Calculated properties

| crystal | space group | system | theory | remark | result |
|---|---|---|---|---|---|
| GaAl4Sb5 | R3m | - | LDA | doubtful: it includes the strain energy of another functional's geometry | ΔE_f -0.14 eV atom⁻¹ |
| InAl2AsSb2 | Cm | (010) surface, slab thickness = 6.6 Å | r2SCAN | - | conduction band minimum below the vacuum level 4.69 eV |
| Mg2SnSiN4 | I-4 | - | PET-OMAD-S (machine-learned potential) | - | shear modulus (VRH average) 70.75 GPa; modulus of elasticity (Hill average) 183.0 GPa; C11 220.8 GPa; C12 102.0 GPa; C13 127.0 GPa; C33 175.3 GPa |
| Ni3Sn2Bi2 | C2/m | - | LDA | doubtful: it includes the strain energy of another functional's geometry | ΔE_f -0.01 eV atom⁻¹ |
| sinoite (Si2N2O) | - | (110) surface, slab thickness = 14.2 Å | r2SCAN | - | surface energy γ 2.05 J/m² |
| Co2FeSi | Fm-3m | In substituting for Si, 1 in 8 | LDA | doubtful | DOS near E_F (about ±0.4 eV) 0.880 states/eV per atom; electron spin polarization in an energy window around E_F -47.39 % |
| SnSi2Ge3 | P3m1 | neutral vacancy on the Sn sublattice, 24-atom supercell | PBE | - | mean outward displacement of first-shell atoms from the defect site -0.378 angstrom; largest displacement of a host atom 0.594 angstrom |
| BN | P-6m2 | 2D sheet, 3L | LDA | - | electron effective mass 0.51 m0 |
| Sc5InN6 | Cmmm | - | r2SCAN0 | - | calculated largest gap near E_F 2.415 eV; calculated HOMO-LUMO energy gap ΔE_HL 2.415 eV |
| Y3Sc2InN6 | Cm | - | r2SCAN | doubtful: it includes the strain energy of another functional's geometry | E_mix (ref. Sc5InN6 and Y5InN6, both C2/m) 43.67 meV per atom |
| NbPS | Immm | (001) surface, slab thickness = 18.0 Å | optB88-vdW | - | workfunction 5.39 eV |
| rutile GeO2 | P4_2/mnm | (110) surface, slab thickness = 12.5 Å | PBEsol | - | surface energy γ 1.06 J/m² |